Simulation summary

Calculations on monoclinic Sb<sub>4</sub>PO<sub>4</sub>Cl (C2/m) with GGA-PBE yield a crystallographic density D<sub>x</sub> of 5.683 g/cm³, a mean nearest-neighbor separation of 2.282 angstrom, a cell parameter a of 12.23 angstrom, a b of 3.763 angstrom, a lattice parameter c of 8.050 angstrom and an angle between the a and c axes of the conventional cell of 103.1 °.

Calculations on rhombohedral ordered In<sub>0.25</sub>Ga<sub>0.5</sub>Al<sub>0.25</sub>P (R3m) with GGA-PBEsol yield a crystallographic density D<sub>x</sub> of 3.918 g/cm³, a mean nearest-neighbor separation of 2.376 angstrom, a cell parameter a of 3.925 angstrom, a lattice parameter c of 38.61 angstrom and an average distance from the P site to its 4 nearest neighbors of 2.408 angstrom.

Calculations on triclinic ordered NbAs<sub>0.25</sub>P<sub>0.75</sub> (P1) with GGA-PBE yield a crystallographic density D<sub>x</sub> of 6.817 g/cm³, a mean nearest-neighbor separation of 2.546 angstrom, a cell parameter a of 6.229 angstrom, a b of 6.757 angstrom and a lattice parameter c of 6.760 angstrom.

With rev-vdW-DF2, we obtain for AlBAs2 (Amm2) a crystallographic density D<sub>x</sub> of 3.590 g/cm³, a mean nearest-neighbor separation of 2.062 angstrom, a cell parameter a of 3.708 angstrom, a lattice parameter c of 6.604 angstrom and an average distance from the As site to the atoms in its nearest-neighbour shell of 2.024 angstrom.

Calculations on α-W<sub>2</sub>C (P-3m1) with r²SCAN yield a crystallographic density D<sub>x</sub> of 16.75 g/cm³, a mean nearest-neighbor separation of 2.124 angstrom, a cell parameter a of 3.059 angstrom, a lattice parameter c of 4.643 angstrom and a min. NN distance for W of 2.124 angstrom. In the lab, W2C (P-3m1) shows a density of 17.34 g/cm³ (Mo2C type, x-ray) and a = 2.98, c = 4.71 Å (Cd(OH)2 type, electron diffraction).

With GGA-PBE, we obtain for monoclinic ZrGeSiO<sub>6</sub> (P2) a crystallographic density D<sub>x</sub> of 2.840 g/cm³, a mean nearest-neighbor separation of 1.717 angstrom, a cell parameter a of 5.378 angstrom, a b of 6.178 angstrom, a lattice parameter c of 5.695 angstrom and an angle between the a and c axes of the conventional cell of 117.2 °.

Calculations on MoRu2Ir2Al4 (P3m1) with r²SCAN yield a crystallographic density D<sub>x</sub> of 8.658 g/cm³, a mean nearest-neighbor separation of 2.488 angstrom, a cell parameter a of 4.085 angstrom, a lattice parameter c of 10.49 angstrom and an average distance from the Ir site to its 8 nearest neighbors of 2.538 angstrom.

Calculations on rhombohedral SnTi<sub>3</sub>O<sub>8</sub> (R-3) with GGA-PBEsol yield a crystallographic density D<sub>x</sub> of 5.457 g/cm³, a mean nearest-neighbor separation of 1.978 angstrom, a cell parameter a of 6.990 angstrom, a lattice parameter c of 8.420 angstrom and an average distance from the Ti site to its 6 nearest neighbors of 1.983 angstrom.

With r²SCAN, we obtain for Ru4HfNbSi4 (P4/mmm) a crystallographic density D<sub>x</sub> of 8.650 g/cm³, a mean nearest-neighbor separation of 2.471 angstrom, a cell parameter a of 4.033 angstrom, a lattice parameter c of 9.300 angstrom and an average distance from the Nb site to its 18 nearest neighbors of 3.120 angstrom.

Calculations on orthorhombic ordered Ga<sub>0.5</sub>Al<sub>0.5</sub>As (Ima2) with GGA-PBE yield a crystallographic density D<sub>x</sub> of 4.303 g/cm³, a mean nearest-neighbor separation of 2.486 angstrom, a cell parameter a of 8.134 angstrom, a b of 8.133 angstrom and a lattice parameter c of 11.51 angstrom.

Calculations on L12 GaPt<sub>3</sub> (under uniaxial strain of +3% in the [001] direction) with GGA-PBE yield a crystallographic density D<sub>x</sub> of 17.62 g/cm³, a mean nearest-neighbor separation of 2.758 angstrom, a shortest Ga nearest-neighbour distance of 2.758 angstrom, a longest Ga bond length in the first coordination shell of 2.814 angstrom and an average lateral strain of -0.984 %.

With GGA-PBEsol, we obtain for CdHfO2Se (P4/mmm) a crystallographic density D<sub>x</sub> of 7.572 g/cm³, a mean nearest-neighbor separation of 2.316 angstrom, a cell parameter a of 3.996 angstrom, a lattice parameter c of 5.519 angstrom and an average distance from the Hf site to its 4 nearest neighbors of 1.998 angstrom.